First-principles data

association complex formed by Hf(CH$_{3}$)$_{3}$I and Al(CH$_{3}$)$_{3}$ in the gas phase before they exchange ligands to yield Hf(CH$_{3}$)$_{4}$ and Al(CH$_{3}$)$_{2}$I, multiplicity: singlet | ωB97M-V//ωB97X-D3(BJ) (remark: not checked against measurements) | enthalpy minus the summed enthalpies of the isolated reactants, all at 298 K: -71.2 kJ/mol
pre-reaction complex of the gas-phase oxidative addition RhH(CO)$_{3}$ + N$_{2}$H$_{4}$ → RhH(NH$_{2}$)$_{2}$(CO)$_{3}$, multiplicity: singlet | r2SCAN-D4//ωB97X-D3(BJ) (remark: not checked against measurements) | enthalpy minus the summed enthalpies of the isolated reactants, all at 298 K: -66.9 kJ/mol
the reactant complex of the gas-phase oxidative addition RuH2(PF3)3 + CH3CH2I → RuH2(C2H5)I(PF3)3, singlet | PW6B95-D3(BJ)//ωB97X-D3(BJ) (remark: not checked against measurements) | enthalpy minus the summed enthalpies of the isolated reactants, all at 298 K: -109.3 kJ/mol
association complex formed by Ru(CH$_{3}$)F$_{4}$ and Al(CH$_{3}$)$_{3}$ in the gas phase before they exchange ligands to yield Ru(CH$_{3}$)$_{2}$F$_{3}$ and Al(CH$_{3}$)$_{2}$F, quartet PES | r2SCAN-D4//ωB97X-D3(BJ) (remark: not checked against measurements) | enthalpy minus the summed enthalpies of the isolated reactants, all at 298 K: -79.5 kJ/mol
gas-phase reactant complex of Ta(N(CH$_{3}$)$_{2}$)5 + CH$_{3}$OH -> Ta(N(CH$_{3}$)$_{2}$)4(CH$_{3}$O) + HN(CH$_{3}$)$_{2}$ (protolysis), multiplicity: singlet | ωB97M-V//ωB97X-D3(BJ) (remark: not checked against measurements) | enthalpy minus the summed enthalpies of the isolated reactants, all at 298 K: -36.5 kJ/mol
reactant complex of the gas-phase ligand exchange SiH(N(CH3)2)3 + AlCl3 → SiHCl(N(CH3)2)2 + Al(N(CH3)2)Cl2, multiplicity: singlet | PBE0-D3(BJ)//ωB97X-D3(BJ) (remark: not checked against measurements) | enthalpy minus the summed enthalpies of the isolated reactants, all at 298 K: -151.2 kJ/mol
the reactant complex of the gas-phase protolysis GeH2(OH)2 + H2O → GeH(OH)3 + H2, singlet | PBE0-D3(BJ)//ωB97X-D3(BJ) (remark: not checked against measurements) | enthalpy minus the summed enthalpies of the isolated reactants, all at 298 K: -28.8 kJ/mol
protonolysis intermediate (RhF$_{6}$ + CH$_{3}$SH → Rh(CH$_{3}$S)F$_{5}$ + HF, gas phase), quartet state, no reacting bonds besides the old Rh-F and the new H-F | ωB97M-V//ωB97X-D3(BJ) (remark: not checked against measurements) | enthalpy minus the summed enthalpies of the isolated reactants, all at 298 K: -290.6 kJ/mol
the reactant complex of the gas-phase oxidative addition CuCp + SiH2Cl2 → Cu(SiH2Cl)CpCl, singlet | PW6B95-D3(BJ)//ωB97X-D3(BJ) (remark: not checked against measurements) | enthalpy minus the summed enthalpies of the isolated reactants, all at 298 K: -91.4 kJ/mol
product complex of the gas-phase protolysis InCp + PH3 → In(PH2) + CpH, multiplicity: singlet | r2SCAN-D4//ωB97X-D3(BJ) (remark: not checked against measurements) | enthalpy minus the summed enthalpies of the isolated reactants, all at 298 K: 70.9 kJ/mol
gas-phase HfI$_{4}$ + Si$_{2}$Cl$_{6}$ silylation product complex before separation into Hf(SiCl$_{3}$)I$_{3}$ and SiCl$_{3}$I, multiplicity: singlet | PW6B95-D3(BJ)//ωB97X-D3(BJ) (remark: not checked against measurements) | enthalpy minus the summed enthalpies of the isolated reactants, all at 298 K: 59.5 kJ/mol
product complex of the gas-phase ligand exchange Nb(N(CH3)2)5 + BH3 → NbH(N(CH3)2)4 + BH2N(CH3)2, multiplicity: singlet | PW6B95-D3(BJ)//ωB97X-D3(BJ) (remark: not checked against measurements) | enthalpy minus the summed enthalpies of the isolated reactants, all at 298 K: -170.4 kJ/mol
the reactant complex of the gas-phase protolysis Si(CH3)3(N(CH3)2) + CH3C(O)OH → Si(CH3)2(N(CH3)2)(OC(CH3)(O)) + CH4, singlet | ωB97M-V//ωB97X-D3(BJ) (remark: not checked against measurements) | enthalpy minus the summed enthalpies of the isolated reactants, all at 298 K: -44.7 kJ/mol
post-reaction complex of the ligand exchange HfCl$_{4}$ + GeH$_{4}$ → HfHCl$_{3}$ + GeH$_{3}$Cl in the gas phase, multiplicity: singlet | PBE0-D3(BJ)//ωB97X-D3(BJ) (remark: not checked against measurements) | enthalpy minus the summed enthalpies of the isolated reactants, all at 298 K: 102.4 kJ/mol
intermediate of the gas-phase silylation Rh(EtCp)(cod) + SiH4 → Rh(SiH3)(cod) + EtCpH, singlet, whose only reacting bonds are the old Rh-C and the new Rh-Si; EtCpH: 1-ethylcyclopentadiene, cod: 1,5-cyclooctadiene | ωB97M-V//ωB97X-D3(BJ) (remark: not checked against measurements) | enthalpy minus the summed enthalpies of the isolated reactants, all at 298 K: 12.6 kJ/mol
pre-reaction complex of the gas-phase oxidative addition NiCl$_{2}$ + SiHCl$_{3}$ → NiH(SiCl$_{3}$)Cl$_{2}$, triplet state | r2SCAN-D4//ωB97X-D3(BJ) (remark: not checked against measurements) | enthalpy minus the summed enthalpies of the isolated reactants, all at 298 K: -30.0 kJ/mol
product complex of the gas-phase reaction Mo(N(CH3)2)4 + Si(NH2)4 → Mo(NHSi(NH2)3)(N(CH3)2)3 + HN(CH3)2, singlet; second reactant: a molecular model of an amino group; surface modeled: silicon nitride | PBE0-D3(BJ)//ωB97X-D3(BJ) (remark: not checked against measurements) | enthalpy minus the summed enthalpies of the isolated reactants, all at 298 K: -24.3 kJ/mol
intermediate of the gas-phase protolysis Pt(CH3)2CpCl + HCl → Pt(CH3)CpCl2 + CH4, spin singlet, having only the reactant's Pt-C and the product's H-C among the reacting bonds | r2SCAN-D4//ωB97X-D3(BJ) (remark: not checked against measurements) | enthalpy minus the summed enthalpies of the isolated reactants, all at 298 K: 126.6 kJ/mol
product complex of the gas-phase ligand exchange Sc(N(CH3)2)3 + Si2H6 → ScH(N(CH3)2)2 + CH3N(CH3)SiH2SiH3, multiplicity: singlet | ωB97M-V//ωB97X-D3(BJ) (remark: not checked against measurements) | enthalpy minus the summed enthalpies of the isolated reactants, all at 298 K: -65.5 kJ/mol
reactant adduct in the vapor-phase protolysis step MoO$_{2}$I$_{2}$ + H$_{2}$O$_{2}$ → MoO$_{2}$(OOH)I + HI, multiplicity: singlet | PBE0-D3(BJ)//ωB97X-D3(BJ) (remark: not checked against measurements) | enthalpy minus the summed enthalpies of the isolated reactants, all at 298 K: -30.4 kJ/mol
the reactant complex of the gas-phase abstraction Co(tmeda)Cl2 + Cl → Co(CH3N(CH2)CH2CH2N(CH3)CH3)Cl2 + HCl, triplet; tmeda: tetramethylethylenediamine | PW6B95-D3(BJ)//ωB97X-D3(BJ) (remark: not checked against measurements) | enthalpy minus the summed enthalpies of the isolated reactants, all at 298 K: -112.3 kJ/mol
reactant adduct in the vapor-phase protolysis step WOF$_{4}$ + PH$_{3}$ → WO(PH$_{2}$)F$_{3}$ + HF, multiplicity: singlet | r2SCAN-D4//ωB97X-D3(BJ) (remark: not checked against measurements) | enthalpy minus the summed enthalpies of the isolated reactants, all at 298 K: -43.6 kJ/mol
the reactant complex of the gas-phase ligand exchange SiBr4 + AlI3 → SiBr3I + AlBrI2, singlet | PW6B95-D3(BJ)//ωB97X-D3(BJ) (remark: not checked against measurements) | enthalpy minus the summed enthalpies of the isolated reactants, all at 298 K: -32.8 kJ/mol
pre-reaction complex of the gas-phase protolysis WBr5 + HN(CH3)2 → W(N(CH3)2)Br4 + HBr, in the doublet electronic state | PW6B95-D3(BJ)//ωB97X-D3(BJ) (remark: not checked against measurements; strong spin-orbit coupling is left out) | enthalpy minus the summed enthalpies of the isolated reactants, all at 298 K: -119.8 kJ/mol
pre-abstraction complex for IrCl(CO)$_{3}$ + SiH$_{3}$ → Ir(CO)$_{3}$ + SiH$_{3}$Cl (gas phase), 2S+1 = 2 | PW6B95-D3(BJ)//ωB97X-D3(BJ) (remark: not checked against measurements; strong spin-orbit coupling is left out) | enthalpy minus the summed enthalpies of the isolated reactants, all at 298 K: -144.2 kJ/mol
product complex for the gas-phase ligand-exchange reaction W(CH3)6 + AlCl3 → W(CH3)5Cl + Al(CH3)Cl2, in the singlet electronic state | PBE0-D3(BJ)//ωB97X-D3(BJ) (remark: not checked against measurements) | enthalpy minus the summed enthalpies of the isolated reactants, all at 298 K: -111.2 kJ/mol
an intermediate of the gas-phase insertion RuCl2(CO)3 + SiCl2 → Ru(SiCl3)Cl(CO)3, singlet, with both the old and the new bonds | r2SCAN-D4//ωB97X-D3(BJ) (remark: not checked against measurements) | enthalpy minus the summed enthalpies of the isolated reactants, all at 298 K: -237.9 kJ/mol
pre-reaction complex of the gas-phase protolysis SnCl4 + (CH3)2NNH2 → Sn(CH3N(CH3)NH)Cl3 + HCl, in the singlet electronic state | PW6B95-D3(BJ)//ωB97X-D3(BJ) (remark: not checked against measurements) | enthalpy minus the summed enthalpies of the isolated reactants, all at 298 K: -76.3 kJ/mol
reactant complex of the gas-phase ligand exchange MoOCl3 + Al(N(CH3)2)3 → MoO(N(CH3)2)Cl2 + Al(N(CH3)2)2Cl, 2S+1 = 2 | PBE0-D3(BJ)//ωB97X-D3(BJ) (remark: not checked against measurements) | enthalpy minus the summed enthalpies of the isolated reactants, all at 298 K: -175.1 kJ/mol
product complex of the gas-phase protolysis Rh(CH2CHCHCH2)Cp + PH3 → Rh(CH2CHCHCH2)(PH2) + CpH, multiplicity: singlet | PBE0-D3(BJ)//ωB97X-D3(BJ) (remark: not checked against measurements) | enthalpy minus the summed enthalpies of the isolated reactants, all at 298 K: 18.6 kJ/mol
the product complex of the gas-phase silylation Nb(N(CH3)2)5 + Si2H6 → Nb(N(CH3)2)4(SiH3) + SiH3N(CH3)2, singlet | ωB97M-V//ωB97X-D3(BJ) (remark: not checked against measurements) | enthalpy minus the summed enthalpies of the isolated reactants, all at 298 K: -17.7 kJ/mol
reactant complex of the gas-phase abstraction Ir(EtCp)(CO)2 + CH3 → Ir(cyclo[C(CHCH3)CHCHCHCH])(CO)2 + CH4, 2S+1 = 2 | ωB97M-V//ωB97X-D3(BJ) (remark: not checked against measurements) | enthalpy minus the summed enthalpies of the isolated reactants, all at 298 K: -4.2 kJ/mol